According to v2-sregTM, WC-type zirconium monotelluride (+3% uniaxial strain along [1-100], other dimensions held) has a computed electronic band gap of 0.0 eV.

According to DFT-HSE06, Ca2LaPt2PdGa3 (Amm2) (at 3 GPa) has a computed electronic band gap of 0.0 eV.

According to DFT-r2SCAN, Pt3Sc2Ca (No. 123) has a cell length a of 3.322 Å, a unit-cell edge length c of 10.29 Å, a ρ_calc of 10.46 g/cm^3, a mean NN distance of 2.837 Å, a shortest Pt–neighbor distance in the first coordination shell of 2.758 Å and a largest Pt–ligand distance in the first coordination shell of 3.322 Å.

According to HSE12, In5GaAs3Sb3 (P3m1) has a computed electronic band gap of 0.0 eV.

According to DFT-r2SCAN, ZnCd6MgS8 (No. 111) has a conduction-band effective mass of 0.18 m_e.

At the SCAN level, Sn6Ag2AuPd (No. 3) (remark: doubtful: it includes the strain energy of another functional's geometry) shows a heat of formation of 0.0 eV per atom.

At the DFT-HSE06 level, Ge2N2O (No. 36) (+0.75% uniaxial strain along [100]) shows a computed electronic band gap of 4.5 eV.

According to DFT-PBEsol, Zr4C2AsSe (No. 187) has a mean atomic volume of 16 A^3/atom.

According to WC, MnP-type palladium monogermanide (-3.6% biaxial strain in the (001) plane, other dimensions held) has an electronic DOS in a window of about ±0.2 eV centered on the Fermi energy of 0.247 states/eV per atom.

According to DFT-r2SCAN, PdNiPt5Si2 (No. 119) (-0.5% biaxial strain in the (001) plane) has a cell length a of 3.869 Å, a unit-cell edge length c of 19.00 Å, a ρ_calc of 13.97 g/cm^3, a mean NN distance of 2.429 Å, a shortest Si–neighbor distance in the first coordination shell of 2.384 Å and a largest Si–ligand distance in the first coordination shell of 2.412 Å.

At the DFT-HSE06 level, Mn2CaO5 (No. 59) (+1% uniaxial strain along [001]) shows a computed min. direct gap of 1.991 eV and a max. atomic spin moment m_s of 2.832 Bohr magnetons.

According to PET-MAD-S 1.6 (machine-learned potential), MoRh4 (I4/mmm) has an elastic stiffness coefficient c44 of 143.3 GPa, an isotropic Poisson ratio (VRH) of 0.273, a polycrystalline longitudinal elastic wave velocity v_l of 5.783 km/s, a polycrystalline shear wave velocity of 3.230 km/s and a Debye temperature Θ_D from the average sound velocity of 443.5 K.

At the HSE12s level, LuTaSe4 (P2/c) (+5.4% shear strain between [001] and [010]) shows a computed min. direct gap of 1.302 eV.

At the DFT-PBEsol level, Ta4Ir5P5 (I-4) (at 2 GPa) shows a m_h* (harmonic average over directions) of 2.309 m_e.

At the DFT-PBEsol level, hexagonal diamond elemental silicon (+2.25% shear strain between [0001] and [1-100]) (remark: doubtful: the gap is so narrow that the bands may be inverted) shows a conduction-band effective mass of 0.27 m_e. Measurements on unstrained Si (phase not stated) find an electron mass of 0.19 m_e (smallest effective mass).

At the DFT-HSE06 level, Co5Y2P2 (No. 123) shows an electronic DOS in a window of about ±0.2 eV centered on the Fermi energy of 0.307 states/eV per atom, a spin polarization near the Fermi level of -26.93 % and a max. atomic spin moment m_s of 1.796 Bohr magnetons.

At the v2-sregTM level, InNi2Co2U (No. 115) shows an electronic DOS in a window of about ±0.4 eV centered on the Fermi energy of 1.170 states/eV per atom.

At the DFT-r2SCAN level, AuMgSb (No. 194) shows an electronic DOS in a window of about ±0.2 eV centered on the Fermi energy of 0.203 states/eV per atom.

According to OFR2, AlZn4Hf5 (No. 123) has a mean atomic volume of 17 A^3/atom.

At the DFT-r2SCAN level, Al2Ga2BP5 (No. 160) shows a m_h* (harmonic average over directions) of 0.283 m_e.

According to DFT-PBEsol, Sn3Zn3TaZr2Mg3 (No. 2) (P-1 order with 56% unlike pairs) has a mean atomic volume of 19 A^3/atom.

According to DFT-r2SCAN, AlFeCu2O4 (No. 164) has a heat of formation of -1.7 eV per atom.

At the LAK level, GaMo2C (No. 187) shows a Fermi-surface average of v_F of 3.764 10⁵ m/s.

According to DFT-PBEsol, Cr4Ta3 (No. 139) (on the lattice of Ta3Nb4) has a mean NN distance of 2.801 Å and an average of the 8 shortest interatomic distances from the Cr site of 2.824 Å.

According to DFT-r2SCAN, SnPbGa2Rb2 (No. 99) has a ρ_calc of 5.275 g/cm^3, a mean NN distance of 3.129 Å, a cell length a of 4.793 Å, a unit-cell edge length c of 8.717 Å and an average of the 12 shortest interatomic distances from the Ga site of 3.351 Å.

According to DFT-PBEsol, Mg2PbHg4Se7 (R3m) has a computed electronic band gap of 0.0 eV.

At the DFT-r2SCAN level, Cu4AgPt3 (No. 25) shows an electronic DOS in a window of about ±0.2 eV centered on the Fermi energy of 0.451 states/eV per atom.

At the DFT-HSE06 level, SiN2 (No. 205) (-1.2% biaxial strain in the (001) plane) (remark: doubtful) shows a m_h* (harmonic average over directions) of 0.672 m_e.

According to BEEF-vdW, Sc4STe5 (No. 12) has a computed electronic band gap of 0.0 eV.

According to DFT-r2SCAN, Pt6TiZn (No. 123) has a ρ_calc of 17.86 g/cm^3, a mean NN distance of 2.750 Å, a cell length a of 3.920 Å, a unit-cell edge length c of 7.771 Å and an average of the 12 shortest interatomic distances from the Zn site of 2.775 Å.

At the MACE-MPA-0 (machine-learned potential) level, La3Al15Ti5O37 (Cc) shows a heat of formation of -3.1 eV per atom.

At the rev-vdW-DF2 level, ZrTiSnS6 (R-3) (R-3 order with 0% unlike pairs) shows a heat of formation of -1.2 eV per atom.